Computed values

Q: What does r²SCAN+rVV10 give for SF6 on an otherwise clean Pd(111) surface (molecularly adsorbed at 0.95 per nm²)?
A: The E_def,surf is 0.00 eV, the deformation energy of the adsorbate is 0.00 eV, the interaction term of the adsorption energy, with adsorbate and surface in their deformed geometries is -0.33 eV and the nonlocal dispersion contribution to the adsorption energy is -0.25 eV.